Computed values

Mg2IrTcO6 (P21/c), double counting: following, bands: r2scan, kelvin: 600; r2SCAN+DMFT at 600 K, paramagnetic, with an assumed rate for phonons; resistivity at 600 K by DMFT 319 μΩ cm; Seebeck coefficient at 600 K by DMFT 32 μV/K
AlOF (Cmcm), (121) surface; DFT-r2SCAN; surface energy 1.18 J/m²